First-principles data

With r²SCAN, we obtain for a Zn atom (bonded to 4 O; 2.96 Å from the defect) at an O vacancy holding one H (charge -1; as H on metal; the missing O was bonded to 4 Zn; nearest metals Zn at 1.6 Å, Zn at 1.7 Å, Zn at 1.7 Å, Zn at 2.2 Å and Zn at 3.5 Å) in amorphous gallium zinc oxide with an atomic Ga:Zn ratio of 1:5 (remark: such values missed their lab check; a learned potential made the glass; metals trap two of the electrons, and in HSE06 such forms are almost never as stable as charge +1) a C_Q (e²qQ/h) of ⁶⁷Zn of 32.0 MHz and a η (EFG) of 0.25.

With LAK on r2SCAN geometries, we obtain for a Zn atom (bonded to 4 O; 3.75 Å from the defect) at an O vacancy holding one H (charge -1; as H on metal; the missing O was bonded to 1 Ga and 3 Zn; nearest metals Zn at 1.7 Å, Ga at 1.7 Å, Zn at 1.8 Å, Zn at 2.1 Å and Zn at 3.7 Å) in amorphous gallium zinc oxide with an atomic Ga:Zn ratio of 1:1 (remark: such values missed their lab check; a learned potential made the glass; it may ionize in a larger cell; metals trap two of the electrons) a C_Q (e²qQ/h) of ⁶⁷Zn of 33.6 MHz.

With LAK on r2SCAN geometries, we obtain for a Zn atom (neighbours O at 1.91, 2.04 and 2.16 Å; H at 1.65 Å; nearest metal Zn at 2.76 Å; 1.65 Å from the defect) at an O vacancy with one H 2.1 Å away (charge -1; as H on metal; the missing O was bonded to 1 Ga and 2 Zn; the metals nearest to the vacant site are Ga at 1.5 Å, Zn at 1.6 Å, Zn at 1.9 Å, Ga at 3.3 Å and Zn at 3.4 Å) in In-Ga-Zn oxide (amorphous, 1:1:4 metal atomic ratio) (remark: such values missed their lab check; a learned potential made the glass; it may ionize in a larger cell; metals trap two of the electrons, and in HSE06 such forms are almost never as stable as charge +1) a C_Q (e²qQ/h) of ⁶⁷Zn of 29.7 MHz and a η (EFG) of 0.33.

Calculations on a Zn atom (bonded to 4 O; 2.69 Å from the defect) at an O vacancy holding two H (charge 0; as two H on metals; the missing O was bonded to 2 In and 2 Zn; nearest metals Zn at 1.9 Å, In at 2.2 Å, In at 2.5 Å, Zn at 2.7 Å and Zn at 3.6 Å) in amorphous indium zinc oxide with an atomic In:Zn ratio of 1:5 with r²SCAN (remark: such values missed their lab check; a learned potential made the glass; the sign means little, as η is near 1) yield a C_Q (e²qQ/h) of ⁶⁷Zn of -25.4 MHz and a η (EFG) of 0.99.

Calculations on a Zn atom (bonded to 4 O; to 5 O without the defect; 2.33 Å from the defect) at an O vacancy (charge 0; the missing O was bonded to 2 Ga and 2 Zn; nearest metals Zn at 2.1 Å, Ga at 2.2 Å, Ga at 2.2 Å, Zn at 2.3 Å and Ga at 3.5 Å) in amorphous gallium zinc oxide with an atomic Ga:Zn ratio of 2:1 with HSE06 on r2SCAN geometries (remark: such values missed their lab check; a learned potential made the glass) yield a C_Q (e²qQ/h) of ⁶⁷Zn of -25.3 MHz.

With HSE06 on r2SCAN geometries, we obtain for a Zn atom (bonded to 4 O; 3.30 Å from the defect) at an O vacancy holding two H (charge +2; as one H on metal and a hydroxyl; the missing O was bonded to 1 In and 3 Zn; nearest metals Zn at 1.7 Å, In at 1.9 Å, Zn at 2.2 Å, Zn at 2.7 Å and In at 3.3 Å) in amorphous indium zinc oxide with an atomic In:Zn ratio of 1:2 (remark: such values missed their lab check; a learned potential made the glass) a C_Q (e²qQ/h) of ⁶⁷Zn of 25.9 MHz.

Calculations on a Zn atom (bonded to 4 O at 1.93 to 2.00 Å) in In-Ga-Zn oxide (amorphous, 1:3:2 metal atomic ratio) (quenched, defect-free, sample ID 6) with LAK on r2SCAN geometries (remark: such values missed their lab check; a learned potential made the glass) yield a C_Q (e²qQ/h) of ⁶⁷Zn of 22.3 MHz.

Calculations on a Zn atom (bonded to 4 O; 3.61 Å from the defect) (the lower in coupling of 2 such) at an O vacancy (charge 0; the missing O was bonded to 1 In and 3 Zn; nearest metals Zn at 1.9 Å, In at 2.2 Å, Zn at 2.3 Å, Zn at 2.3 Å and In at 3.3 Å) in amorphous In-Zn oxide (In:Zn = 2:1) with HSE06 on r2SCAN geometries (remark: such values missed their lab check; a learned potential made the glass; includes a lasting rearrangement of the glass; the sign means little, as η is near 1) yield a C_Q (e²qQ/h) of ⁶⁷Zn of 10.4 MHz.

With LAK on r2SCAN geometries, we obtain for a Zn atom (bonded to 5 O at 1.95 to 2.43 Å) in In-Ga-Zn oxide (amorphous, 2:1:3 metal atomic ratio) (quenched, defect-free, sample ID 7) (remark: such values missed their lab check; a learned potential made the glass) a C_Q (e²qQ/h) of ⁶⁷Zn of -30.0 MHz.

With LAK on r2SCAN geometries, we obtain for a Zn atom (bonded to 4 O; 3.76 Å from the defect) at an O vacancy (charge 0; the missing O was bonded to 1 Ga and 3 Zn; nearest metals Zn at 1.4 Å, Ga at 1.7 Å, Zn at 2.5 Å, Zn at 2.7 Å and Zn at 2.8 Å) in amorphous gallium zinc oxide with an atomic Ga:Zn ratio of 1:2 (remark: such values missed their lab check; a learned potential made the glass) a C_Q (e²qQ/h) of ⁶⁷Zn of 17.8 MHz.

Calculations on a Zn atom (bonded to 4 O at 1.87 to 2.17 Å) in In-Ga-Zn oxide (amorphous, 2:1:2 metal atomic ratio) (quenched, defect-free, sample ID 6) with r2SCAN with semicore states (remark: such values missed their lab check; a learned potential made the glass) yield a C_Q (e²qQ/h) of ⁶⁷Zn of 34.5 MHz.

With r²SCAN, we obtain for a Zn atom (neighbours O at 1.93, 1.97 and 2.03 Å; H at 1.64 Å; nearest metal Zn at 3.12 Å; 1.64 Å from the defect) at an O vacancy holding one H (charge +1; as H on metal; the missing O was bonded to 1 In, 1 Ga and 1 Zn; nearest metals Ga at 1.8 Å, Zn at 1.9 Å, In at 2.3 Å, Ga at 3.2 Å and Ga at 3.5 Å) in amorphous In-Ga-Zn oxide (In:Ga:Zn = 3:2:1) (remark: such values missed their lab check; a learned potential made the glass) a C_Q (e²qQ/h) of ⁶⁷Zn of 18.5 MHz and a η (EFG) of 0.75.

Calculations on a Zn atom (bonded to 4 O at 1.91 to 2.00 Å) in amorphous indium zinc oxide with an atomic In:Zn ratio of 1:3 (quenched, defect-free, sample ID 7) with LAK on r2SCAN geometries (remark: such values missed their lab check; a learned potential made the glass) yield a C_Q (e²qQ/h) of ⁶⁷Zn of -15.6 MHz.

With HSE06 on r2SCAN geometries, we obtain for a Zn atom (with a share of the trapped electrons; neighbours O at 1.97, 2.08 and 2.12 Å; nearest metal In at 2.59 Å; 4.32 Å from the defect) at interstitial H (charge -1; as a hydroxyl; nearest metals Zn at 2.4 Å, Zn at 2.4 Å, Ga at 2.6 Å, In at 2.7 Å and Ga at 3.0 Å) in In-Ga-Zn oxide (amorphous, 1:3:6 metal atomic ratio) (remark: such values missed their lab check; a learned potential made the glass; metals trap two of the electrons, and in HSE06 such forms are almost never as stable as charge +1; includes a lasting rearrangement of the glass) a C_Q (e²qQ/h) of ⁶⁷Zn of 25.6 MHz and a η (EFG) of 0.57.

With r²SCAN, we obtain for a Zn atom (bonded to 4 O; 3.10 Å from the defect) at interstitial H (charge -1; as a hydroxyl; nearest metals Zn at 2.5 Å, Zn at 2.6 Å, In at 2.8 Å, Ga at 2.9 Å and Zn at 3.1 Å) in underdense amorphous InGaZnO4 of density 5.24 g/cm³ (remark: such values missed their lab check; a learned potential made the glass; the structure isn't a minimum in HSE06; metals trap two of the electrons, and in HSE06 such forms are almost never as stable as charge +1) a C_Q (e²qQ/h) of ⁶⁷Zn of 12.3 MHz and a η (EFG) of 0.56.

Calculations on a Zn atom (neighbours O at 1.88, 1.88 and 1.90 Å; nearest metal Zn at 2.63 Å; 2.14 Å from the defect) at an O vacancy (charge +2; the missing O was bonded to 2 In and 2 Zn; nearest metals Zn at 2.1 Å, In at 2.2 Å, In at 2.6 Å, Zn at 2.8 Å and Zn at 3.1 Å) in In-Ga-Zn oxide (amorphous, 5:1:6 metal atomic ratio) with r²SCAN (remark: such values missed their lab check; a learned potential made the glass) yield a C_Q (e²qQ/h) of ⁶⁷Zn of 57.4 MHz and a η (EFG) of 0.09.